DFT results

| compound | case | method | remark | result |
|---|---|---|---|---|
| the reaction Ru(PF3)3* → Ru(PF3)2* + PF3* on Ru(0001) | - | rev-vdW-DF2 | this method puts whole depositions too far uphill | reaction energy with each species adsorbed separately -0.15 eV |
| amorphous Ta2O5 with 4.7 OH per nm² | reaction HfCp(OMe)3 → Hf(C5H5)(OMe)2* + OMe* (HfCp(OMe)3 = (cyclopentadienyl)trimethoxohafnium), 1.27 nm² cell | optB88-vdW//r²SCAN+rVV10 | not checked against measurements; one patch of a glass that a learned potential made; the slab has a lower form | ΔE, separated reactants → adsorbed products, annealed surface -2.26 eV |
| reaction Ti(N(CH3)2)2* → Ti(N(CH3)2)* + N(CH3)2* on Si-terminated C49-TiSi2(021) (axes a < c < b) | - | r²SCAN+rVV10//rev-vdW-DF2 | this method puts whole depositions too far uphill | reaction energy with each species adsorbed separately -0.30 eV |
| the reaction COH* → OH* + C* on Cu(111) | - | rev-vdW-DF2 | not checked against measurements | reaction energy with each species adsorbed separately 0.98 eV |
| bare TiN(100) | reaction Ru(tmm)(CO)3 → Ru(tmm)(CO)2* + CO* (Ru(tmm)(CO)3 = tricarbonyl(trimethylenemethane)ruthenium), 1.16 nm² cell | r²SCAN+rVV10 | not checked against measurements | ΔE, separated reactants → adsorbed products, annealed surface -1.47 eV |
| surface decomposition of MoO(OH)Br2* to MoO2Br2* + H* on the Si termination of tetragonal-phase MoSi2(112) | - | r²SCAN+rVV10//rev-vdW-DF2 | this method puts whole depositions too far uphill; the surface itself rearranges | reaction energy with each species adsorbed separately -0.01 eV |
| elementary step CH2OH* + * → CH2* + OH* on Co(0001) | - | optB88-vdW//rev-vdW-DF2 | not checked against measurements | reaction energy with each species adsorbed separately -0.90 eV |
| clean molybdenum (110) surface | reaction C4H10N* → C4H9* + HN* at a full inhibitor layer of butylamine (bound by BuNH2 → C4H10N* + ½ H2; 5.9 per nm²), 1.54 nm² surface unit cell | r²SCAN+rVV10 | this method missed its lab check on layers' densities and losses; the products may lie far above their lowest places | E_rxn, adsorbed final state -0.26 eV |